optB88-vdW gives WMoN2 (space group Pmma) a density of states within about 0.2 eV of the Fermi level of 0.437 states/eV per atom. r2SCAN predicts that intermetallic La2Ni2In (space group #127) has a density of states within about 0.2 eV of the Fermi level of 0.663 states/eV per atom. PBE predicts that L12 AuCu3 (space group Pm-3m) has a density of states within about 0.2 eV of the Fermi level of 0.294 states/eV per atom and a mean Fermi velocity of 8.524 10⁵ m/s. PBEsol predicts that Si2GeSn (space group P3m1) (+1.6% uniaxial strain along [11-20], other dimensions held) has a density of states within about 0.2 eV of the Fermi level of 0.063 states/eV per atom, an energy relative to the unstrained cell of 2.167 meV/atom and a uniaxial stress, positive in tension of 1.932 GPa.